Computed values

With DFT-r2SCAN, we obtain for Ba2 Ca1 Mg2 O16 Si4 Sr3 [Pm, #6] an average volume per atom of 13 Å³ per atom.
With DFT-r2SCAN, we obtain for Fe1 Sc2 Zr1 [Cmcm, #63] a total magnetic moment per atom of 0.0 μ_B/atom.
With DFT-r2SCAN, we obtain for Bi1 In2 Mg1 O6 [R3, #146] a Bi 6s PDOS per atom integrated over occupied states of 1.5, a Bi 6s-band center vs. VBM (occupied states) of -8.96 eV, a Bi 6p PDOS per atom integrated over occupied states of 1.2, a Bi 6p-band center vs. VBM (occupied states) of -4.62 eV, an In 5s PDOS per atom integrated over occupied states of 0.6 and an In 5s-band center vs. VBM (occupied states) of -5.82 eV.
With r2SCAN+SOC, we obtain for Ba1 Cu3 In1 S4 [Ama2, #40] a spin-splitting energy ΔE (VB) of 0.00 meV and a CB spin splitting of 0.00 meV.
Calculations on Ti1 V4 Zr1 [I-4m2, #119] with DFT-r2SCAN yield a max. atomic-sphere spin moment m_s of 0.71 μB, an average spin splitting in the highest 1 eV of occupied states of 0.058 eV, an avg. spin splitting (CBM to CBM + 1 eV) of 0.083 eV, a maximum spin polarisation of the current of 24 % and an E(best non-AM order) − E(best AM order) of -0.4 meV per magnetic atom.
With DFT-r2SCAN, we obtain for CuTa2O6 [P-1] an energy separation to the next valence band of the same spin of 0.14 eV.
With DFT-r2SCAN, we obtain for Cu3 Pt4 Sn1 [I4/mmm, #139] (remark: metallic, and in good metals electrons carry most of the heat) a K/μ of 3.19, a P-wave velocity V_P of 4.32 km s⁻¹, a shear wave velocity of 2.03 km s⁻¹, a Debye velocity of 2.29 km s⁻¹, a T_D of 280 K and a minimum lattice thermal conductivity of 0.79 W/(m·K).
With r2SCAN+rVV10, we obtain for C12H6N4O2S2 [P21/c, #14] a calculated smallest valence-to-conduction band separation at the same k-point of 2.12 eV.
With DFT-r2SCAN, we obtain for Y3CoAl3Sn2 [P-62m] an average volume per atom of 21 Å³ per atom.
With DFT-HSE06, we obtain for GdSbSe [P4/nmm] a calculated band-gap energy of 0.0 eV.
Calculations on Na2 Ra1 S4 Sn1 [I-42m, #121] with r2SCAN+rVV10 yield an electron density-of-states effective mass of 0.35 m_0, an effective density of states for electrons at T = 300 K of 5.2e+18 cm⁻³, a gap to the next-higher conduction band of 1.20 eV, a hole effective mass m_h* of 1.4 m_0, a m*_DOS,h of 2.0 m_0 and a N_v at 300 K of 6.8e+19 cm⁻³.
With r2SCAN+rVV10 shifted to the HSE06 gap, we obtain for S1 Se2 Te1 W2 [P3m1, #156] a calculated absorption edge offset above E_g of 1.09 eV, a photon energy hν at the 10 per micron onset of direct absorption of 1.75 eV, a linear absorption coefficient (direct transitions, 589 nm) of 17 per μm and an ideal solar cell efficiency for a 0.5 μm thick absorber with direct absorption only of 0.5 %.
Calculations on H2 K1 Rb1 [R-3m, #166] with DFT-r2SCAN yield an average electron effective mass of 0.52 m_0.
With DFT-r2SCAN, we obtain for In1 Mg5 Sr6 [Cmmm, #65] a spectral extent of optical hyperbolicity of 0.00 eV and a mean ε2 over 800–2500 nm (interband only, no Drude term) of 21.
With DFT-r2SCAN, we obtain for YNiRhGe2 [I-4m2] a mean Y Bader volume of 15.3 Å³, a mean Ni Bader volume of 13.8 Å³, a mean Rh Bader volume of 19.0 Å³ and a mean Ge Bader volume of 17.8 Å³.
With DFT-r2SCAN, we obtain for RuZn2Si [P63/mmc] an electric field gradient V_zz at Ru of -13.5 ×10²¹ V/m², an EFG asymmetry (Ru) of 0.00, a Ru quadrupolar coupling magnitude of 151 MHz, a highest nuclear quadrupole resonance frequency of ruthenium of 45.2 MHz, an electric field gradient V_zz at Zn of -3.05 ×10²¹ V/m² and an EFG asymmetry (Zn) of 0.00.